DFT results

According to transition-state theory on HSE06-D3(BJ)//r2SCAN+rVV10, the reaction Ru(tmm)(CO)3 → Ru(tmm)(CO)2* + CO (Ru(tmm)(CO)3 = tricarbonyl(trimethylenemethane)ruthenium) at a full inhibitor layer of trimethoxy(phenyl)silane (bound by SiPh(OMe)3 + H* → SiC8H11O2* + CH4O; 2.1 per nm²) on a-SiO2 slab with 4.1 surface OH per nm² (1.45 nm² cell, gas at 10 Pa) (remark: not checked against measurements; one patch of a glass that a learned potential made; the slab has a lower form; with estimated vibrations) has a log10 k_fwd (k_fwd in s⁻¹, adsorbed reactant) at 250 °C of -13.7.